Computed values

With r²SCAN, we obtain for Co_Pd (site 1 of 4) in Pd₉Au₂Zn (P4/mmm, No. 123) (1 in 18) a lattice constant a of 3.958 Å, a lattice constant c of 11.55 Å, a mean distance from the doped site to its 12 nearest neighbours of 2.683 Å and a change in volume per atom of -0.737 %. Calculations on ScNi4Cd (F-43m) with r²SCAN yield a lattice constant a of 6.818 Å.